Relaxed structures from a DFT study of the aqueous cleavage of the Si-N bond of Si(OH)3-NHSi(OH)3 (a cluster model of silicon nitride) by water (helped by H3PO4); 3 further explicit waters

They can include metastable forms and fragments. Learned potentials proposed many of the starting structures.

The reactants' complex (18 H, 1 N, 14 O, 1 P and 2 Si atoms, singlet), relaxed in B3LYP-D4 in a continuum of water:
36
pbc="F F F"
O -0.954 -2.734 -2.656
Si 0.502 -2.839 -1.951
O 0.562 -3.042 -0.361
O 1.304 -3.999 -2.743
N 1.338 -1.245 -2.312
Si 0.646 0.261 -1.473
O 1.103 1.378 -2.563
O 1.471 0.297 -0.095
O -0.911 -0.153 -1.465
O -2.585 0.021 0.523
O 0.415 0.035 2.338
P -0.371 1.275 3.03
O -1.361 1.823 2.017
O 0.818 2.304 3.248
O -0.912 0.866 4.358
O -0.344 2.591 -0.363
O 1.786 3.466 1.079
O -1.063 -2 1.453
H -1.444 -1.917 -2.439
H -0.084 -2.647 0.294
H 2.09 -4.418 -2.359
H 2.337 -1.32 -2.067
H 0.929 2.305 -2.336
H 1.061 0.245 0.808
H -1.567 -0.004 -0.72
H -1.792 -1.424 1.112
H -3.529 0.179 0.377
H -0.156 -0.761 2.138
H -2.246 0.74 1.131
H 1.196 2.731 2.416
H -0.981 3.148 -0.835
H -0.787 2.336 0.49
H 1.081 3.233 0.424
H 2.579 3.001 0.772
H -1.472 -2.634 2.062
H 1.342 -1.099 -3.333
